First-principles data

## ordered Zr0.5Ti0.5SiO4 (space group I-4m2, tetragonal)
PET-MAD-S 1.6+D3(BJ) (machine-learned potential) results
E_mix (ref. ZrSiO4 and TiSiO4, both I41/amd): 23.63 meV per atom